Simulation summary

interstitial H in amorphous In-Ga oxide (In:Ga = 1:5), 180-atom sample no. 2 by HSE06 (relaxed in HSE06) + transition-state theory with r2SCAN prefactors (remark: a learned potential made the glass; the activation energy is too high, to judge by measurements) → log10 of the diffusion pre-exponential factor D$_{0}$ in cm²/s, charge state +1, 100 to 400 °C -1.6